harmonic transition-state theory on rev-vdW-DF2 run on the reaction MoCl5* → MoCl4* + Cl* on Mo(110) precovered with 5.3 H per nm², 1.12 nm² cell (remark: this method missed its lab check on clean surfaces' barriers; may be too fast, as any rise to the separated fragments isn't counted; further bonds break past the saddle) finished: decadic logarithm of the reactive sticking coefficient at 300 °C in the absence of blocking by the layer = 0.0
harmonic transition-state theory on rev-vdW-DF2 run on the reaction Ru(PhEt)(chd)* → Ru(cyclo[CH2CHCHCHCHCH])(PhEt)* + H* on Ru(0001) precovered with 3.8 NH per nm², 1.59 nm² cell, PhEt: ethylbenzene, chd: 1,3-cyclohexadiene (remark: this method missed its lab check on clean surfaces' barriers; any barrier to entering the layer is left out; may be too fast, as any rise to the separated fragments isn't counted) finished: decadic logarithm of the reactive sticking coefficient at 300 °C in the absence of blocking by the layer = -1.9
harmonic transition-state theory on optB88-vdW//rev-vdW-DF2 run on N2H4* dissociation to NH2NH* + H* on F/Ir(111) with 7.8 F atoms/nm², cell cross-section 1.03 nm^2 (remark: the same calculation in rev-vdW-DF2 missed its lab check on clean surfaces' barriers; the barrier may be too high, as the path starts above the reactants' lowest state; any barrier to entering the layer is left out) finished: decadic logarithm of the reactive sticking coefficient at 300 °C in the absence of blocking by the layer = 0.0
harmonic transition-state theory on r2SCAN+rVV10//rev-vdW-DF2 run on C2H2* → 2 CH* on B-precovered Rh(111) (23.8 B/nm²), cell cross-section 1.01 nm^2 (remark: the same calculation in rev-vdW-DF2 missed its lab check on clean surfaces' barriers; the layer has a lower arrangement that the search missed; the surface itself rearranges; counts from the reactant's rearranged layer; the top may be too high, as its layer is in a higher form than the reactant's; the slab's lower magnetic state isn't used) finished: reactive sticking coefficient at 300 °C (log10) = 0.0
harmonic transition-state theory on rev-vdW-DF2 run on dissociation of adsorbed N2 into 2 N adatoms on Si-terminated tetragonal MoSi2(112) at an initial N coverage of 9.7 nm⁻², cell cross-section 1.24 nm^2 (remark: this method missed its lab check on clean surfaces' barriers; the layer has a lower arrangement that the search missed; the surface itself rearranges; may include a further rebuilding of the surface) finished: decadic logarithm of the reactive sticking coefficient at 300 °C in the absence of blocking by the layer = -10.1
harmonic transition-state theory on optB88-vdW//rev-vdW-DF2 run on reaction Cu(acac)2* → Cu(CH3C(O)CHC(CH2)O)(acac)* + H* on Al-terminated θ-CuAl2(001) precovered with 1.1 acac per nm², 1.83 nm² cell, acac: acetylacetonate (remark: the same calculation in rev-vdW-DF2 missed its lab check on clean surfaces' barriers; may be too fast, as any rise to the separated fragments isn't counted) finished: decadic logarithm of the reactive sticking coefficient at 300 °C in the absence of blocking by the layer = 0.0